DFT results

Cs2CdS2 (space group Ibam), P_S, 1 in 12
functional: GGA-PBEsol
net spin magnetic moment per cell: 1 Bohr magnetons
largest atomic spin magnetic moment: 0.495 Bohr magnetons

Ba3In2Bi4 (space group C2/m), (010) surface plane, 4.9 Å film
functional: optB88-vdW
remark: doubtful: it includes the strain energy of another functional's geometry
specific surface energy: 0.55 J/m^2

ordered K0.5Na0.5HgBr3 (space group R-3)
functional: HSE
calculated band-gap energy: 3.22 eV

monoclinic aluminum niobate, (001) surface plane, 18.5 Å film
functional: GGA-PBEsol
ionization potential (IP): 6.92 eV